{"formula": "Sn2 Sr3 Zn4", "sg": "C2/m, No. 12", "xc": "DFT-r2SCAN", "atomic volume [Å³ per atom]": 26.9}
{"formula": "F5 Pb1 Y1", "sg": "C2/c, No. 15", "xc": "DFT-r2SCAN", "formation energy per atom [eV/atom]": -3.66}
{"formula": "Cr1 O4 Sb1", "sg": "Cmmm, No. 65", "xc": "r²SCAN+U", "formation energy per atom [eV/atom]": -1.99}
{"formula": "Sr2Cu2ZnAl", "sg": "Ibam", "xc": "DFT-r2SCAN", "3d-projected electron count per Cu site in the occupied bands": 9.8, "DOS-weighted average of E − EF over occupied Cu 3d states [eV]": -3.11, "3d-projected electron count per Zn site in the occupied bands": 10, "DOS-weighted average of E − EF over occupied Zn 3d states [eV]": -7.31, "3p-projected electron count per Al site in the occupied bands": 2.9, "DOS-weighted average of E − EF over occupied Al 3p states [eV]": -2.68}
{"formula": "Pd1 Sn6 Sr1", "sg": "Amm2, No. 38", "case": "Sn-119 Mossbauer data", "xc": "DFT-r2SCAN", "mean isomer shift δ with respect to CaSnO3 or SnO2 [mm/s]": 2.51}
{"formula": "Li2TlSbCl6", "sg": "R-3", "xc": "r²SCAN shifted to the HSE06 gap+SOC", "refractive index for 589 nm light polarised normal to the c axis": 2.03, "RI at 589 nm (along c)": 2.06}
{"formula": "C6 Ta5 Zr1", "sg": "C2/m, No. 12", "xc": "DFT-r2SCAN", "DOS at EF with SOC [per eV per atom]": 0.30, "E_coh (SOC) [eV/atom]": 8.15}
{"formula": "PbC12N4H10Cl2", "sg": "P-1, No. 2", "xc": "r²SCAN+SOC", "valence-band spin-splitting energy [meV]": 0.00, "spin-splitting coefficient αVB [eV Å]": 0.00, "spin-splitting energy ΔE (CB) [meV]": 0.00, "conduction-band spin-splitting coefficient α [eV Å]": 0.00}
{"formula": "O1 S2 Y2", "sg": "P2_1/c, No. 14", "xc": "GW (G₀W₀@r²SCAN)", "calculated energy band gap [eV]": 4.10}
{"formula": "pyroxene-type BiGaO3", "xc": "DFT-r2SCAN", "electron mass parallel to the a-axis [mₑ]": 0.34, "electron effective mass along c [mₑ]": 0.38, "b-axis electron effective mass [mₑ]": 0.39}
{"formula": "cubic antiperovskite MgNi3C", "xc": "DFT-r2SCAN", "mass per unit volume [g/cm^3]": 6.51}
{"formula": "Cu2 Ti1 Zn3", "sg": "P4/mmm, No. 123", "xc": "DFT-r2SCAN", "largest magnetic moment from the spin density integrated over an atomic sphere [μB]": 0.79}
{"formula": "Nb2RuZn3", "sg": "P63/mmc", "xc": "DFT-r2SCAN", "average partial charge on niobium by Bader partitioning [e]": 0.87, "average partial charge on ruthenium by Bader partitioning [e]": -1.12, "average partial charge on zinc by Bader partitioning [e]": -0.21}
{"formula": "Ca1 F6 He2 Zr1", "sg": "Fm-3m, No. 225", "xc": "DFT-HSE06", "calculated energy band gap [eV]": 9.25}
{"formula": "As2 Hf1 Ra1", "sg": "R-3m, No. 166", "xc": "r²SCAN+rVV10", "real relative permittivity (n² − k²) at 633 nm": 4.6, "dielectric loss factor ε″ at 633 nm wavelength": 13}
{"formula": "Bi4 Ca2 In1", "sg": "I4/mmm, No. 139", "xc": "r²SCAN+rVV10", "electric field gradient Vzz at Ca [×10²¹ V/m²]": -0.79, "asymmetry parameter η of the Ca EFG tensor": 0.97, "absolute value of the nuclear quadrupole coupling constant of calcium [MHz]": 0.781, "highest zero-field quadrupole resonance frequency of the Ca nuclei [MHz]": 0.150, "electric field gradient Vzz at In [×10²¹ V/m²]": 4.08, "asymmetry parameter η of the In EFG tensor": 0.00}
{"formula": "At1 Ca1 F1", "sg": "P4/nmm, No. 129", "xc": "DFT-r2SCAN", "non-SOC r2SCAN band gap [eV]": 3.78}
{"formula": "C16H24Mn3N22O10", "sg": "P-1", "xc": "r²SCAN+rVV10", "formation energy per atom [eV/atom]": -0.31}
{"formula": "Al1 Cu2 Zn3", "sg": "Fddd, No. 70", "xc": "DFT-r2SCAN", "bulk resistivity times mean free path along the axis where the product is largest [×10⁻¹⁶ Ω m²]": 11.0}
{"formula": "Cl6 La1 Mg1 Rb1", "sg": "P-31c, No. 163", "xc": "r²SCAN+rVV10", "mean Bader basin volume V_Bader of Rb [Å3]": 29.0, "mean Bader basin volume V_Bader of La [Å3]": 21.0, "mean Bader basin volume V_Bader of Mg [Å3]": 5.5, "mean Bader basin volume V_Bader of Cl [Å3]": 36.2}
{"formula": "Pb1 Po1", "sg": "Fm-3m, No. 225", "xc": "r²SCAN+rVV10", "B/G": 1.67, "vl [km s⁻¹]": 2.82, "shear-wave speed cs [km s⁻¹]": 1.62, "Debye velocity [km s⁻¹]": 1.80, "Debye temperature (ΘD) [K]": 162, "lower limit of lattice thermal conductivity [W/mK]": 0.31}
{"formula": "C14H10Au2CuN6", "sg": "P2_1/c, No. 14", "xc": "r²SCAN+rVV10 shifted to the HSE06 gap", "refractive index n along [100] at λ = 589 nm": 1.74, "RI at 589 nm (along c)": 1.79, "n (E ∥ b, λ = 589 nm)": 1.84}
{"formula": "Mn9 W2 Zr1", "sg": "R-3m, No. 166", "xc": "DFT-r2SCAN", "largest magnetic moment from the spin density integrated over an atomic sphere [μB]": 3.11}
{"formula": "Al1 As2 Ni7", "sg": "I4/mmm, No. 139", "xc": "DFT-r2SCAN", "bulk resistivity times mean free path along the axis where the product is largest [×10⁻¹⁶ Ω m²]": 15.4}